Calculated properties

Mg1 Ni1 P1 (P4/nmm, no. 129), (100) slab, 7.5 Å film | PBEsol | calculated energy band gap: 0.00 eV
Pt1 S7 Sn3 Te1 (R3m, no. 160) | SevenNet-0 (machine-learned potential) | E_f: -0.32 eV/atom
elpasolite Rb2NaAlF6 (Fm-3m, no. 225), vanadium dopant on an aluminum site, 1 in 4 | BLYP | net spin magnetisation per cell: 2 Bohr magnetons | highest spin moment of any atom: 1.798 Bohr magnetons
CrPt6In (P4/mmm), neutral C interstitial, 32-atom cell | PBEsol | DOS within ~0.4 eV of EF: 0.848 states/eV per atom | spin polarization near EF: 44.32 % | highest spin moment of any atom: 2.528 Bohr magnetons